DFT (PBE) predicts that monoclinic NbVO$_{5}$ in Cm, monoclinic (at 8 GPa) has a m$_{h}$* (harmonic average over directions) of 1.972 m_0.
DFT (PBEsol) gives Pb3In2O6 in I4/mmm a m$_{h}$* (harmonic average over directions) of 1.182 m_0.